Calculated properties

Calculations on trigonal EuMn₂Bi₂ (space group #164) with PET-OMat-S (machine-learned potential) (remark: not the ground state) yield a shear modulus (Hill average) of 7.78 GPa, a Young's modulus (Hill average) of 21.32 GPa, an elastic constant C11 of 44.14 GPa, an elastic constant C12 of 17.42 GPa, an elastic constant C13 of 18.09 GPa and an elastic constant C33 of 51.25 GPa.
With r²SCAN, we obtain for monoclinic InAl₂As₂Sb (space group #6) (remark: without LO-TO splitting) a top optical phonon of 354 cm-1.